{"formula": "LaAg3Se3", "sg": "No. 148", "case": "hole carriers", "xc": "r2SCAN+SOC", "S (900 K, doping 1e+18 cm⁻³) [μV K⁻¹]": 696, "S (900 K, doping 1e+19 cm⁻³) [μV K⁻¹]": 500, "S (900 K, doping 1e+20 cm⁻³) [μV K⁻¹]": 311, "S (900 K, doping 1e+21 cm⁻³) [μV K⁻¹]": 147}
{"formula": "CsTbS2", "sg": "P63/mmc", "case": "electrons", "xc": "r2SCAN+SOC", "S (900 K, doping 1e+18 cm⁻³) [μV K⁻¹]": -658, "S (900 K, doping 1e+19 cm⁻³) [μV K⁻¹]": -460, "S (900 K, doping 1e+20 cm⁻³) [μV K⁻¹]": -265, "S (900 K, doping 1e+21 cm⁻³) [μV K⁻¹]": -98}
{"formula": "Cu2MoO4", "sg": "Fddd", "case": "electrons", "xc": "r2SCAN+SOC", "S (900 K, doping 1e+18 cm⁻³) [μV K⁻¹]": -818, "S (900 K, doping 1e+19 cm⁻³) [μV K⁻¹]": -624, "S (900 K, doping 1e+20 cm⁻³) [μV K⁻¹]": -426, "S (900 K, doping 1e+21 cm⁻³) [μV K⁻¹]": -230}
{"formula": "AlSnSe", "sg": "No. 166", "case": "n-type carriers", "xc": "HSE06+SOC", "S (900 K, doping 1e+18 cm⁻³) [μV K⁻¹]": -31, "S (900 K, doping 1e+19 cm⁻³) [μV K⁻¹]": -31, "S (900 K, doping 1e+20 cm⁻³) [μV K⁻¹]": -40, "S (900 K, doping 1e+21 cm⁻³) [μV K⁻¹]": -73}
{"formula": "lithium hexafluorostannate", "sg": "No. 136", "case": "n-type carriers", "xc": "HSE06+SOC", "S (900 K, doping 1e+18 cm⁻³) [μV K⁻¹]": -604, "S (900 K, doping 1e+19 cm⁻³) [μV K⁻¹]": -407, "S (900 K, doping 1e+20 cm⁻³) [μV K⁻¹]": -216, "S (900 K, doping 1e+21 cm⁻³) [μV K⁻¹]": -66}
{"formula": "AgBiSnS3", "sg": "No. 11", "case": "hole carriers", "xc": "HSE06+SOC", "S (900 K, doping 1e+18 cm⁻³) [μV K⁻¹]": 657, "S (900 K, doping 1e+19 cm⁻³) [μV K⁻¹]": 479, "S (900 K, doping 1e+20 cm⁻³) [μV K⁻¹]": 286, "S (900 K, doping 1e+21 cm⁻³) [μV K⁻¹]": 117}
{"formula": "Na2B2O4(OH)4·6H2O", "sg": "No. 2", "case": "n-type carriers", "xc": "HSE06+SOC", "S (900 K, doping 1e+18 cm⁻³) [μV K⁻¹]": -720, "S (900 K, doping 1e+19 cm⁻³) [μV K⁻¹]": -522, "S (900 K, doping 1e+20 cm⁻³) [μV K⁻¹]": -324, "S (900 K, doping 1e+21 cm⁻³) [μV K⁻¹]": -132}
{"formula": "Si2TeSe3", "sg": "No. 8", "case": "hole carriers", "xc": "HSE06+SOC", "S (900 K, doping 1e+18 cm⁻³) [μV K⁻¹]": 738, "S (900 K, doping 1e+19 cm⁻³) [μV K⁻¹]": 540, "S (900 K, doping 1e+20 cm⁻³) [μV K⁻¹]": 342, "S (900 K, doping 1e+21 cm⁻³) [μV K⁻¹]": 148}
{"formula": "Sb4Te3Se3", "sg": "Cm", "case": "holes", "xc": "r2SCAN+SOC", "remark": "The undoped crystal's own electrons and holes change the coefficient by 10 μV/K or more up to 10¹⁸ per cm³ at 300 K, up to 10¹⁹ at 600 K and up to 10²⁰ at 900 K, and the second set's often at heavier doping and lower temperature too. Those values hang on the gap, and on giving electrons and holes the same relaxation time. r2SCAN usually makes a gap too narrow. HSE06 gives these bands a gap of 0.06 eV", "S (900 K, doping 1e+18 cm⁻³) [μV K⁻¹]": 46, "S (900 K, doping 1e+19 cm⁻³) [μV K⁻¹]": 118, "S (900 K, doping 1e+20 cm⁻³) [μV K⁻¹]": 221, "S (900 K, doping 1e+21 cm⁻³) [μV K⁻¹]": 88}
{"formula": "Zn4P6N12Te", "sg": "I-43m", "case": "electrons", "xc": "HSE06+SOC", "S (900 K, doping 1e+18 cm⁻³) [μV K⁻¹]": -727, "S (900 K, doping 1e+19 cm⁻³) [μV K⁻¹]": -528, "S (900 K, doping 1e+20 cm⁻³) [μV K⁻¹]": -332, "S (900 K, doping 1e+21 cm⁻³) [μV K⁻¹]": -153}
{"formula": "zirconium orthogermanate", "sg": "No. 141", "case": "hole carriers", "xc": "r2SCAN+SOC", "S (900 K, doping 1e+18 cm⁻³) [μV K⁻¹]": 856, "S (900 K, doping 1e+19 cm⁻³) [μV K⁻¹]": 658, "S (900 K, doping 1e+20 cm⁻³) [μV K⁻¹]": 460, "S (900 K, doping 1e+21 cm⁻³) [μV K⁻¹]": 265}
{"formula": "La2Cu2O2SeS", "sg": "P4mm", "case": "electrons", "xc": "r2SCAN+SOC", "S (900 K, doping 1e+18 cm⁻³) [μV K⁻¹]": -614, "S (900 K, doping 1e+19 cm⁻³) [μV K⁻¹]": -416, "S (900 K, doping 1e+20 cm⁻³) [μV K⁻¹]": -225, "S (900 K, doping 1e+21 cm⁻³) [μV K⁻¹]": -99}